DFT results

We ran RPBE//r2SCAN+rVV10 on the etch step *PtCl3 + *Cl → PtCl4(g) (the Pt is an adatom, and takes Cl from the terrace) on Pt(111) with 3.7×10¹⁴ cm⁻² Cl adsorbed on the terrace (A = 1.07 nm² per surface cell) (remark: not checked against measurements; its electronic state is in doubt) and found that its energy of reaction to the adsorbed products, desorption energy not included is 0.30 eV and its ΔEr to the lowest-energy adsorbed product found is 0.21 eV. We ran transition-state theory on optB88-vdW//r2SCAN+rVV10 on the reaction Ru(chd)(CO)3 → Ru(chd)(CO)2* + CO* (with further changes of bonds; Ru(chd)(CO)3 = tricarbonyl(1,3-cyclohexadiene)ruthenium) on bare C54-TiSi2(001) (1.57 nm² cell, gas at 10 Pa) (remark: r2SCAN+rVV10 missed its lab check on sticking probabilities; includes a rearrangement of the surface; other bonds change too; the adsorbed molecule has a nearly broken bond; the slab has a lower form; with estimated vibrations) and found that its log10 of net reaction events per site per second at 150 °C, disregarding competing reactions is 4.0, its log10 of net reaction events per site per second at 250 °C, disregarding competing reactions is 4.1, its log10 of net reaction events per site per second at 350 °C, disregarding competing reactions is 3.9 and its log10 of net reaction events per site per second at 450 °C, disregarding competing reactions is 3.8. When Al(N(CH3)2)3(ads) on Al3Ti(110) (Al termination) is calculated with rev-vdW-DF2, the ΔZPE_ads is 0.04 eV, the Bader charge on the adsorbate (net) is -0.93 e, the ΔWF on adsorption, 1.87 nm² per adsorbate is -0.48 eV and the upper end of the adsorbate's harmonic vibrational spectrum is 3010 cm-1. When OH⁻-induced Si–H bond rupture in SiH(SiH3)2-H (a molecular model of silicon) in aqueous media (microsolvated by 4 extra waters, 1 mol/L etchant, associative route) is calculated with LC-ωPBE-D3(BJ)/SMD//B3LYP-D4 (remark: this method missed its lab check), the Gibbs free energy barrier at 25 °C (largest rise from the reactants or any preceding minimum) is 75.2 kJ/mol and the base-10 logarithm of the per-bond Eyring rate in s⁻¹ at 25 °C and an etchant concentration of 1 mol L⁻¹ is -0.4. When a Ga atom (neighbours O at 1.80, 1.83 and 1.87 Å; nearest metal Zn at 3.13 Å; 1.9 Å from the defect) with the most spin in its sphere at an O vacancy (charge +1; the missing O was bonded to 3 In and 1 Ga; nearest metals Ga at 1.9 Å, In at 2.3 Å, In at 2.5 Å, In at 2.8 Å and In at 3.5 Å) in non-crystalline In–Ga–Zn oxide with [In]:[Ga]:[Zn] = 10:1:1 is calculated with HSE06 on r2SCAN geometries (remark: a learned potential made the glass; this form is never the stable one in HSE06), the spin-up minus spin-down s-electron count in the atomic PAW sphere is 0.070 electrons, the p-projected spin density integrated over the atomic PAW sphere is 0.092 electrons and the d component of the site-projected spin magnetisation (PAW sphere) is 0.009 electrons. When Mo(CO)6 adsorbed on a full inhibitor layer of bis(dimethylamino)dimethylsilane (bound by SiMe2(NMe2)2 + H* → SiC4H12N* + C2H7N; 2.1 per nm²) on amorphous SiO2 film surface with an areal OH density of 4.1/nm² (slab cell with a surface area of 1.45 nm²) is calculated with transition-state theory on ωB97M-V//r2SCAN+rVV10 (remark: not checked against measurements; one patch of a glass that a learned potential made; the slab has a lower form; with estimated vibrations), the Arrhenius parameter Ea of molecular desorption at 250 °C is 0.50 eV, the log10 of the molecular desorption rate constant in s⁻¹ at 150 °C is 10.5, the log10 of the molecular desorption rate constant in s⁻¹ at 250 °C is 11.7 and the log10 of the molecular desorption rate constant in s⁻¹ at 350 °C is 12.4. When a pair made of a substitutional S impurity and the Cl interstitial (S_Si–Cl_i) in diamond cubic elemental silicon in No. 227 (charge 0, spin 1/2, about Cs symmetry, nucleus: Si with 3 Si at 2.30 to 2.31 Å, with the most spin) is calculated with PBEsol on HSE06 geometries, the net spin within the atom's Voronoi cell is 0.299 electrons. We ran r2SCAN on r2SCAN+rVV10 geometries on a surface Ga atom (bonded to 4 O, and to S of the adsorbate; 2.4 Å below the adsorbate-free surface's top heavy atom) beside intact adsorbed EtSH on am-InGaZnO4 with a surface OH concentration of 6.9 per nm² (adsorbate coverage of 0.86 per nm²) (remark: one small patch, and a learned potential made the glass; the surface is metastable, as it has a lower form) and found that its ground-state Bader charge of Ga is 1.87 e and its Ga Bader charge (core-hole state, incl. hole charge) is 2.21 e.